formula	space group	system	theory	remark	Fermi contact term for ⁶⁹Ga [MHz]	Ga-69 dipolar hyperfine constant A_dip (A∥ = A_iso + 2A_dip) [MHz]
wurtzite gallium nitride	P63mc	sulfur-vacancy pair (SN–VGa), charge +1, spin 3/2, about C3v symmetry, nucleus: Ga with 4 N at 1.94 to 1.98 Å, 4.95 Å from the atom with the most spin	DD-PBE0 on HSE06 geometries	the ground state is unsure; the isotropic part lacks core polarization	-2.41	0.20